crystal & space group & case & theory & reduction potential vs. Na [V] & first-step Na uptake capacity [mAh/g] & oxidation potential vs. Na metal [V] & Q_ox (first step, Na extraction) [mAh/g] \\
\hline
Ga3Na3SiSe8 & P4/nbm & metal: Na & r2SCAN+rVV10 & 1.88 & 29 & 2.22 & 29 \\